interstitial H near the SiO2/4H-SiC interfaces on both polar faces (model 3), 3.1 Å into the amorphous SiO2 from interface 1, the Si face, (0001), of 4H-SiC against SiO2, bonded to 1 O at charge +1, bonded to 1 Si at charge -1, Fermi level at the VBM of 4H-SiC, against H2 molecules; HISS (remark: one site in one model; its depth differs with its charge; not checked against measurements); formation energy (q = +1) -0.87 eV
bare Ag(111) facet, reaction AlMe3 → AlMe2* + Me* (dissociative adsorption), lateral cell area of 1.15 nm²; transition-state theory on r²SCAN+rVV10 (remark: this method missed its lab check on barriers); common logarithm of the barrier-crossing frequency per free site, in s⁻¹, from the gas at 1 Torr and 100 °C 1.3; common logarithm of the barrier-crossing frequency per free site, in s⁻¹, from the gas at 1 Torr and 200 °C 1.3; common logarithm of the barrier-crossing frequency per free site, in s⁻¹, from the gas at 1 Torr and 300 °C 1.3; common logarithm of the barrier-crossing frequency per free site, in s⁻¹, from the gas at 1 Torr and 400 °C 1.3; log₁₀ of the first-order rate constant for reaction from the adsorbed state, in s⁻¹, at 100 °C 1.8; log₁₀ of the first-order rate constant for reaction from the adsorbed state, in s⁻¹, at 200 °C 4.3
reaction MoCp2Cl2* + Al* → MoCp2Cl* + AlCl* on Mo(110); harmonic transition-state theory on optB88-vdW//rev-vdW-DF2 (remark: the same calculation in rev-vdW-DF2 missed its lab check on barriers; an adsorbate's ring lies on the surface, and has nearly left its metal; further bonds break past the saddle); base-10 logarithm of the per-site reverse rate constant in s⁻¹ at 300 °C and unit coverages -12.7
NiCl2(10-14) with one added NiCl2 unit, reaction Ni(THF)* + THF(g) → Ni(THF)2* at the added Ni atom (originally bonded to 4 Cl), 1.44 nm² cell; RPBE//r²SCAN+rVV10 (remark: not checked against measurements); energy of reaction for ligand uptake -0.30 eV
free-standing (001) slab of antipolar orthorhombic (Pbca) Hf0.5Zr0.5O2 with 6 cation layers, hkl for a, b, c = 10.0, 5.2, 5.1 Å, Hf and Zr on alternating planes, no adsorbates, 1 Sr_Hf and 1 V_O in each 53 Å² surface cell, dopants in the first subsurface cation layer; r²SCAN+rVV10 (remark: not checked against measurements; includes a lasting rearrangement of the host); mean bond-vector displacement upon doping in cation plane 1 from the face nearest the dopants 0.83 Å; mean bond-vector displacement upon doping in cation plane 2 from the face nearest the dopants 0.77 Å; mean bond-vector displacement upon doping in cation plane 3 from the face nearest the dopants 0.32 Å; mean bond-vector displacement upon doping in cation plane 4 from the face nearest the dopants 0.06 Å; mean bond-vector displacement upon doping in cation plane 5 from the face nearest the dopants 0.02 Å; mean bond-vector displacement upon doping in cation plane 6 from the face nearest the dopants 0.02 Å
hydroxylated m-HfO2(-111) (2.3 terminal OH, 2.3 bridging OH and 2.3 H2O nm⁻²), reaction O-H* + SiCl4 → O-SiCl3* + HCl (first ligand exchange), lateral cell size 1.31 nm²; r²SCAN+rVV10 (remark: other bonds change too; the saddle covers only part of the step); zero-point vibrational energy (ZPVE) correction to the barrier from the adsorbed state -0.05 eV; zero-point vibrational energy (ZPVE) correction to the transition state energy with respect to the isolated reactants -0.02 eV
hydroxylated (-111) face of monoclinic-phase ZrO2 bearing 4.5 bridging OH groups per square nanometer, intact adsorbed BuNH2, surface coverage 0.75 nm⁻²; r²SCAN on r²SCAN+rVV10 geometries (remark: a bond of the surface opens); adsorbate-induced vacuum level shift relative to the adsorbate-free surface -0.30 eV
ordered AlSb0.5As0.5 (space group P-4m2, No. 115), F_Sb defect, chemically ordered alloy; DD-RSH-CAM (remark: a charge may not be stable); most positive stable charge 2 e; lowest stable charge state q 0.00 e
polar Pca2₁ ZrO2 containing Ca on 6.25% of cation sites together with compensating O-site vacancies on 3.12% of O sites, (001) epitaxial film, +2% biaxial strain, alloy modeled by one Zr30Ca2O62 SQS; GGA-PBEsol (remark: not checked against measurements; the polar phase is strongly distorted; linear only in small fields); mean static dielectric constant at fixed strain 41.1; static dielectric constant normal to the film at fixed strain 56.8; static dielectric constant for E ∥ a (long axis), clamped cell 26.1; static relative permittivity ε_r along the b axis at constant strain 40.4; static k value along the polar c axis at fixed strain 56.8
gaseous Ta(NtBu)(NEt2), name: (tert-butylimido)(diethylamido)tantalum; G0W0@ωB97X-D3(BJ)//ωB97X-D3(BJ) (remark: not checked against measurements); electron binding energy of occupied level 1, numbered downward from the highest with degenerate levels taken together 6.1 eV; electron binding energy of occupied level 2, numbered downward from the highest with degenerate levels taken together 9.0 eV; electron binding energy of occupied level 3, numbered downward from the highest with degenerate levels taken together 9.2 eV; electron binding energy of occupied level 4, numbered downward from the highest with degenerate levels taken together 11.5 eV; electron binding energy of occupied level 5, numbered downward from the highest with degenerate levels taken together 11.9 eV; electron binding energy of occupied level 6, numbered downward from the highest with degenerate levels taken together 12.2 eV
bare zinc-blende ZnS(110), C atom (bonded to H and 2 C; one of 5 alike) of intact adsorbed aniline, surface coverage 0.82 nm⁻²; HSE06 ΔSCF on r²SCAN+rVV10 geometries (remark: not checked against measurements); core-level C 1s binding-energy shift relative to C bonded to H and 2 C in gaseous aniline, a mean over 5 such atoms 0.23 eV
reaction CHNH* → CH* + NH* on Al/Ni-terminated NiAl(110) precovered with 5.3 Al(CH3) per nm², lateral cell area: 0.94 nm²; rev-vdW-DF2 (remark: this method missed its lab check on clean surfaces' barriers); reaction barrier measured from the adsorbed reactant 1.27 eV; ΔE_TS relative to the clean surface (gas-phase reference for both) 0.45 eV
gas-phase reaction CoCp(CO)2 + Si(OCH3)(OSiH3)3 → Co(CH3O)(CO)2 + Si(OSiH3)3(cyclo[CHCHCHCHCH]), second reactant: a molecular model of a methoxy group; surface modeled: silica; ωB97M-V//ωB97X-D3(BJ); Eckart transmission coefficient κ at 100 °C (highest TS, triplet pathway) 1; Eckart transmission coefficient κ at 200 °C (highest TS, triplet pathway) 1; Eckart transmission coefficient κ at 300 °C (highest TS, triplet pathway) 1; Eckart transmission coefficient κ at 400 °C (highest TS, triplet pathway) 1
a-InGaZnO4 (cooling rate 3 K/ps), Ga atom (bonded to 4 O; 2.75 Å from the defect) at an O vacancy holding two H (charge 0; as two H on metals; the missing O was bonded to 2 In and 2 Zn; nearest metals In at 2.0 Å, Zn at 2.0 Å, Zn at 2.2 Å, In at 2.7 Å and Ga at 3.3 Å); r²SCAN (remark: such values missed their lab check; a learned potential made the glass); ⁷¹Ga C_Q -21.2 MHz; η (EFG) 0.79
bond-breaking step SiIOH* → OH* + SiI* on the Mo/Si-terminated (110) slab of tetragonal MoSi2; RPBE//rev-vdW-DF2 (remark: not checked against measurements); energy change of the surface reaction, each species adsorbed on its own 0.33 eV
wurtzite GaN, N_i–As_N pair, spin magnetic moments of 0 and 1 μB in charge states +3 and +2, respectively; HISS (remark: it has rearranged away from the named sites; one charge is never the lowest (negative U)); mass-weighted lattice relaxation ΔQ between the +3 and +2 charge states 14.23 amu^½ Å; ΔR_max between charge states +3 and +2 1.13 Å